Computed values

Crystal, Symmetry, Method, Result
Rb3Na2AuP2, P63/mmc, r2SCAN+rVV10, Rb 4p electron count per atom (filled states) 6.0; VBM-referenced center of mass of the occupied Rb 4p partial DOS -12.21 eV; Au 5d electron count per atom (filled states) 9.7; VBM-referenced center of mass of the occupied Au 5d partial DOS -4.15 eV; P 3p electron count per atom (filled states) 4.6; VBM-referenced center of mass of the occupied P 3p partial DOS -1.24 eV
Li3Sc3TiTe8, R-3m, r2SCAN+rVV10, Sc 3d electron count per atom (filled states) 1.7; Ti 3d electron count per atom (filled states) 2.6; VBM-referenced center of mass of the occupied Ti 3d partial DOS -2.56 eV; Te 5s electron count per atom (filled states) 1.8; VBM-referenced center of mass of the occupied Te 5s partial DOS -11.03 eV; Te 5p electron count per atom (filled states) 4.7
C2H2CdIN3S, Pbcn, r2SCAN+rVV10, Cd 4d electron count per atom (filled states) 10; VBM-referenced center of mass of the occupied Cd 4d partial DOS -7.41 eV; C 2p electron count per atom (filled states) 2.3; VBM-referenced center of mass of the occupied C 2p partial DOS -6.18 eV; N 2p electron count per atom (filled states) 3.6; VBM-referenced center of mass of the occupied N 2p partial DOS -5.72 eV
Fe2Ti3Sb(PO4)6, P1, r2SCAN+U, Fe 3d electron count per atom (filled states) 6.1; VBM-referenced center of mass of the occupied Fe 3d partial DOS -4.42 eV; Ti 3d electron count per atom (filled states) 1.9; VBM-referenced center of mass of the occupied Ti 3d partial DOS -5.34 eV; Sb 5s electron count per atom (filled states) 1.8; VBM-referenced center of mass of the occupied Sb 5s partial DOS -6.74 eV